{"compound": "BeBr → Be + Br (gas phase)", "method": "PBE0-D3(BJ)//ωB97X-D3(BJ)", "remark": "not checked against measurements", "bond cleavage energy at 0 K [eV]": 3.43}
{"compound": "vacancy-compensated Mg-doped Pca2₁ HfO₂, Mg on 3.12% of cation sites and vacancies on 1.56% of O sites", "system": "(111) layer under equibiaxial strain of -3%, one Hf₃₁MgO₆₃ special quasi-random cell, domain-wall-free polarization reversal through the tetragonal phase", "method": "r²SCAN+rVV10", "remark": "this method missed its lab check; real films switch at far lower fields", "intrinsic Ec from the steepest slope of the path (forward) [MV/cm]": 11.2, "intrinsic Ec from the steepest slope of the path (backward) [MV/cm]": 8.2}
{"compound": "amorphous InGaO_x (In/Ga = 1/1)", "system": "O atom (bonded to 1 In and 2 Ga; 3.42 Å from the defect) (the lower in coupling of 2 such) at interstitial H (charge +1; as a hydroxyl; nearest metals In at 2.6 Å, In at 2.7 Å, In at 2.7 Å, In at 3.0 Å and Ga at 3.0 Å)", "method": "r2SCAN", "remark": "such values missed their lab check; a learned potential made the glass; includes a lasting rearrangement of the glass", "¹⁷O QCC (C_Q) [MHz]": 4.44, "EFG asymmetry parameter η": 0.29}
{"compound": "the gas-phase ion-pair formation e⁻ + CaCl → Ca⁺ + Cl⁻ + e⁻", "method": "B2GP-PLYP-D3(BJ)//ωB97X-D3(BJ)", "remark": "not checked against measurements", "thermochemical threshold at 0 K [eV]": 6.63}
{"compound": "amorphous SiO2 with 4.1 OH per nm²", "system": "reaction [C5H9O2]* + HfCp(NMe2)3 → NMe2* + [C5H9O2]Hf(C5H5)(NMe2)2 (HfCp(NMe2)3 = (cyclopentadienyl)tris(dimethylamido)hafnium) at a full inhibitor layer of pivalic acid (bound by tBuCOOH + OH* → C5H9O2* + H2O; 2.8 per nm²), 1.45 nm² cell, gas at 10 Pa", "method": "transition-state theory on optB88-vdW//r²SCAN+rVV10", "remark": "not checked against measurements; a spectator ligand has slipped on or left its metal; one patch of a glass that a learned potential made; the slab has a lower form; with estimated vibrations", "common logarithm of the net per-site reaction rate in s⁻¹ at 150 °C, competition from other reactions ignored": -20.6, "common logarithm of the net per-site reaction rate in s⁻¹ at 250 °C, competition from other reactions ignored": -17.8, "common logarithm of the net per-site reaction rate in s⁻¹ at 350 °C, competition from other reactions ignored": -15.9}
{"compound": "gaseous Ga(OH2)⁻", "system": "triplet, in loosely held pieces, anion of: aquagallium", "method": "ωB97X-D3(BJ)", "E_ZPE [eV]": 0.595}
{"compound": "stack of monoclinic HfO2(010) between W(110) electrodes", "system": "interface #1", "method": "LAK", "remark": "one small model of the interface; the same calculation in HSE06 failed its lab check on electron barriers", "ΦB,p at the metal/oxide interface [eV]": 3.63}
{"compound": "a free-standing (100) film of 6 cation layers cut from antipolar orthorhombic (Pbca) Hf0.5Zr0.5O2", "system": "indexed on a 10.0 × 5.2 × 5.1 Å cell, Hf and Zr in alternate planes, with 2 H2O taken up on each face per 27 Å² cell", "method": "LDA on r²SCAN+rVV10 geometries", "remark": "not checked against measurements; sensitive to the arrangement of H", "absolute difference in E_vac between the top and bottom surfaces [eV]": 0.00}
{"compound": "antipolar Pbca-Hf₀.₅Zr₀.₅O₂ with 12.5% of the host cations replaced by antimony and 3.12% of the oxygen sites left vacant to compensate", "system": "zero external stress, random alloy modelled by one Hf₁₄Zr₁₄Sb₄O₆₂ SQS", "method": "HSE06 on r²SCAN+rVV10 geometries", "remark": "not checked against measurements", "calculated electronic band gap (counting any defect levels) [eV]": 3.22}
{"compound": "dissociation step *CC(C)NH₂ → *CCNH₂ + *C on the (0001) facet of Co", "method": "harmonic transition-state theory on r²SCAN+rVV10//rev-vdW-DF2", "remark": "the same calculation in rev-vdW-DF2 missed its lab check on barriers", "log10 of the rate constant of the forward reaction in s⁻¹ at 200 °C": 0.6, "log10 of the rate constant of the forward reaction in s⁻¹ at 300 °C": 2.9, "log10 of the rate constant of the forward reaction in s⁻¹ at 400 °C": 4.5, "log10 of the site-normalized backward rate constant in s⁻¹ at unit coverages, 300 °C": 6.5}
{"compound": "wurtzite AlN co-doped with Zn (8.33% of cation sites) and Si (8.33% of cation sites)", "system": "-1% biaxially strained (0001) film, disorder represented by a single Al₄₀Zn₄Si₄N₄₈ SQS, concerted polarization flip through the flat-layered hexagonal structure", "method": "r²SCAN+rVV10", "average volume per cation in the transition-state structure [Å^3]": 18.54, "c/a ratio at the transition state": 1.480, "calculated electronic band gap (at the transition state) [eV]": 3.77}
{"compound": "monoclinic hafnium oxide", "system": "Ni interstitial defect, charge -1, spin 1/2, about C1 symmetry, nucleus: Ni with 3 O at 1.94 to 2.14 Å and 5 Hf at 2.56 to 2.71 Å, part of the defect and with the most spin", "method": "r²SCAN on HSE06 geometries", "remark": "this charge is never the stable one", "local spin population from Voronoi analysis [electrons]": 0.517}